First-principles data

## SnMgTe2 (R-3m)
PET-OMat-S (machine-learned potential) results
G_VRH: 23.34 GPa
Hill-averaged Young's modulus: 59.14 GPa
stiffness matrix element C11: 71.36 GPa
stiffness matrix element C12: 25.03 GPa
stiffness matrix element C13: 30.39 GPa
stiffness matrix element C33: 66.45 GPa

## orthorhombic Al2CO (Ima2, orthorhombic)
SevenNet-l3i5+D3(BJ) (machine-learned potential) results
G_VRH: 73.88 GPa
Hill-averaged Young's modulus: 194.1 GPa
Γ-point frequency of the computational cell's topmost phonon branch: 802.2 1/cm
energy relative to the ordered R3m structure: -68.53 meV atom⁻¹